Simulation summary

r2SCAN+rVV10 gives Cs2SiS3 (C2/m) a density of 3.33 g/cm³, an energy above competing phases of -44 meV/atom and a cohesive energy of 3.94 eV/atom.